Calculated properties

Task: estimate the DFT (r2SCAN) result for Ir2InB [Cmcm] (-1% uniaxial strain along [010]).
Answer: volume per atom 13.8 Å3/atom

Q: What does revTPSS give for Ca3Al3Sn2NbO14 [P321]?
A: The volume per atom is 12.9 Å3/atom.

Q: What does DFT (r2SCAN) give for LuScSi [I4/mmm] (-2% biaxial strain in the (001) plane)?
A: The volume per atom is 21.1 Å3/atom.

Task: estimate the OFR2 result for CuIn5S4Se4 [P-42m].
Answer: volume per atom 25.6 Å3/atom

Task: estimate the DFT (r2SCAN) result for SrScAg2Ga2 [P-3m1] (+1.5% uniaxial strain along [0001]).
Answer: volume per atom 22.4 Å3/atom

Q: What does r2SCAN+rVV10 give for W2Mo2Se3Te5 [Cm]?
A: The volume per atom is 23.9 Å3/atom.

Q: What does hybrid DFT (HSE06) give for Cd2FeHgTe4 [Pmm2] (+1.5% uniaxial strain along [010])?
A: The volume per atom is 34.0 Å3/atom.

Task: estimate the DFT (PBEsol) result for Sr2Ru2CP2 [C2/m].
Answer: volume per atom 18.5 Å3/atom